Computed values

r2SCAN+rVV10 predicts that a substrate-free ZrO2 film 6 cation layers thick, cut parallel to the (110) plane of the tetragonal P42/nmc crystal (indexed on a 3.6 × 3.6 × 5.2 Å cell, with 1 HCl taken up on each face per 26 Å² cell) (remark: not checked against measurements; the film left that phase as it relaxed, and what it became depends on the search) has an avg. bond length (cation layer no. 1 from the surface, top/bottom avg.) of 2.155 Å, an avg. bond length (cation layer no. 2 from the surface, top/bottom avg.) of 2.129 Å and an avg. bond length (cation layer no. 3 from the surface, top/bottom avg.) of 2.134 Å.
r2SCAN+rVV10 predicts that a free-standing (112) film of 8 cation layers cut from tetragonal (P42/nmc) Hf0.5Zr0.5O2 (indexed on a 3.6 × 3.6 × 5.2 Å cell, Hf and Zr in alternate planes, at -1.5% biaxial strain, bare) (remark: not checked against measurements) has a mean metal–ligand bond distance ⟨d⟩ in metal layer 1 numbered from the termination with the higher vacuum level of 2.115 Å, a mean metal–ligand bond distance ⟨d⟩ in metal layer 2 numbered from the termination with the higher vacuum level of 2.108 Å, a mean metal–ligand bond distance ⟨d⟩ in metal layer 3 numbered from the termination with the higher vacuum level of 2.165 Å, a mean metal–ligand bond distance ⟨d⟩ in metal layer 4 numbered from the termination with the higher vacuum level of 2.121 Å, a mean metal–ligand bond distance ⟨d⟩ in metal layer 5 numbered from the termination with the higher vacuum level of 2.137 Å and a mean metal–ligand bond distance ⟨d⟩ in metal layer 6 numbered from the termination with the higher vacuum level of 2.160 Å.
r2SCAN+rVV10 gives a free-standing (001) film of 6 cation layers cut from polar orthorhombic (Pca21) HfO2 (polar axis c, with 1 × (3 O replaced by 2 N) on each face per 26 Å² cell, faces named by its polarization as cut) (remark: not checked against measurements; the film left that phase as it relaxed, and what it became depends on the search) a mean cation–anion bond length in cation layer 1 (numbered from the positively polarized face) of 2.083 Å, a mean cation–anion bond length in cation layer 2 (numbered from the positively polarized face) of 2.115 Å, a mean cation–anion bond length in cation layer 3 (numbered from the positively polarized face) of 2.129 Å, a mean cation–anion bond length in cation layer 4 (numbered from the positively polarized face) of 2.125 Å, a mean cation–anion bond length in cation layer 5 (numbered from the positively polarized face) of 2.123 Å and a mean cation–anion bond length in cation layer 6 (numbered from the positively polarized face) of 2.055 Å.